Simulation summary

amorphous In2O3, In atom (bonded to 6 O; 3.66 Å from the defect) at interstitial H (charge -1; as H on metal; nearest metals In at 1.7 Å, In at 3.1 Å, In at 3.1 Å, In at 3.2 Å and In at 3.5 Å) by LAK on r2SCAN geometries (remark: such values missed their lab check, which had only other elements; a learned potential made the glass; usually not the lowest form at this charge; includes a lasting rearrangement of the glass) -> ¹¹⁵In NMR quadrupolar coupling parameter C_Q 172 MHz